Simulation summary

amorphous organosilicate dielectric (SiCOH) containing one -CH3 group per silicon atom (simulated as Si<sub>22</sub>C<sub>22</sub>O<sub>33</sub>H<sub>66</sub>), one NH3 molecule, deepest energy well in a single cell, centered 2.46 Å from the closest atom of the undisturbed matrix, with a closest contact of 2.27 Å between H and O by r2SCAN+rVV10 (remark: not checked against measurements; the glass is a bond-switching model) => solution energy E<sub>sol</sub> (gas-phase reference, negative = bound) -0.38 eV, zero-point energy (ZPE) contribution to the energy of solution 0.05 eV
an extra Cd atom in hydrogenated amorphous silicon carbonitride (SiCN:H) with 39% H, charge +2, Fermi level at mid-gap, mean over cells' lowest sites by DD-PBE0 on r2SCAN geometries (remark: not checked against measurements; the glass is a bond-switching model; the glass settled further in some cells) => solution energy relative to an isolated Cd atom 2.32 eV
added Rh atom in a-Ta<sub>4</sub>N<sub>5</sub>, initial guess: largest voids, structure relaxed, mean across sites by r²SCAN (remark: not checked against measurements; a learned potential made the glass; the glass settled further at some sites) => solution energy with respect to elemental bulk Rh 0.27 eV
added Cu atom in a-CaMgSi<sub>2</sub>O<sub>6</sub>, charge state 0, ground-state site in each structural model, averaged over models by HSE06 on r2SCAN geometries (remark: not checked against measurements; a learned potential made the glass) => solution energy relative to an isolated Cu atom -0.24 eV